First-principles data

Q: What does DFT (r2SCAN) give for an O atom (bonded to 1 In and 3 Zn; to 2 In and 2 Zn without the defect; 3.21 Å from the defect) at an O vacancy holding two H (charge 0; as two H on metals; the missing O was bonded to 1 In, 1 Ga and 2 Zn; nearest metals Ga at 1.9 Å, Zn at 2.1 Å, Zn at 3.1 Å, In at 3.3 Å and In at 3.4 Å) in InGaZnO₄ quenched into the amorphous state at 270 K ps⁻¹ (remark: not checked against measurements; a learned potential made the glass; includes a lasting rearrangement of the glass; with the core hole its sign may differ)?
A: The O 1s binding energy shift in the initial-state approximation, relative to the O mean in the pristine film is -0.10 eV and the initial-state oxygen 1s core-electron binding energy minus that of the same atom without the defect is 0.36 eV.